Computed values

Within PBEsol, TiRu₂Nb(110) [Fm-3m] (d_slab = 4.4 Å) is found to have a surface formation energy of 2.35 J/m2.

The (10-10) surface of L11 PtCu [R-3m] (3.9 Å film) was studied in MEAM (force field), where its surface formation energy equals 1.63 J/m2.

Within PBE, the (11-20) surface of InBP2 [P3m1] (7.3 Å film) is found to have a surface formation energy of 0.00 J/m2.

The (100) surface plane of zirconium oxide (ZrO₂) [C2/m] (d_slab = 12.6 Å) was studied in revPBE (remark: doubtful: it includes the strain energy of another functional's geometry), where its surface formation energy equals 0.73 J/m2. Experimentally, ZrO2 (monoclinic, P21/c) has a mean surface energy of 2.9 J/m² (surface enthalpy, hydrated surface, averaged over facets, calorimetry on nanoparticles).

Within r²SCAN, TaTiGe₂Si₂(100) [C2] (d_slab = 4.2 Å) is found to have a surface formation energy of 1.43 J/m2.

The (100) surface of Si2CN4 [Aea2] (13.8 Å film) was studied in PET-OMat-S+D3(BJ) (machine-learned potential), where its surface formation energy equals 1.40 J/m2.

Al₂GaP₂As(100) [Imm2] (d_slab = 11.7 Å) was studied in PBEsol, where its surface formation energy equals 0.89 J/m2.

Within BLYP, wurtzite aluminium phosphide(10-10) (d_slab = 10.0 Å) (remark: doubtful: it includes the strain energy of another functional's geometry) is found to have a surface formation energy of 0.69 J/m2.

The (110) surface of rock-salt LiCl [Fm-3m] (9.0 Å film) was studied in LDA, where its surface formation energy equals 0.48 J/m2.

Within PBE, WGeSi(001) [C2/m] (d_slab = 18.3 Å) is found to have a surface formation energy of 1.26 J/m2.

ordered Ga₀.₇₅Al₀.₂₅N(11-20) [P3m1] (d_slab = 8.0 Å) was studied in PBEsol (remark: doubtful: it includes the strain energy of another functional's geometry), where its surface formation energy equals 2.05 J/m2.

Mn₂YGeC(100) [Cmcm] (d_slab = 5.6 Å) was studied in PBEsol, where its surface formation energy equals 2.20 J/m2.

Pb₃Sr₂(100) [P4/mbm] (d_slab = 8.4 Å) was studied in optB88-vdW, where its surface formation energy equals 0.59 J/m2.

The (001) surface of TaNb2Al9 [Immm] (11.5 Å film) was studied in WC (remark: doubtful: it includes the strain energy of another functional's geometry), where its surface formation energy equals 2.20 J/m2.

The (110) surface of Ru2CoPtAl4 [P4/mmm] (4.2 Å film) was studied in PET-OMat-S (machine-learned potential), where its surface formation energy equals 1.94 J/m2.

Within WC, the (100) surface of Y2Si3N4O3 [P-421m] (7.6 Å film) is found to have a surface formation energy of 2.67 J/m2.